Computed values

Bi (#220) (no spin) was studied in r2SCAN+rVV10, where its density equals 11.03 g/cm³, its cohesive energy equals 2.39 eV/atom and its states at Fermi level equals 0.583 per eV per atom. In experiments on Bi (R-3m), the cohesive energy is 209.6 kJ/mol (sublimation enthalpy at 298 K). In experiments on Bi (native bismuth, R-3m), the density is 9.8 g/cm³.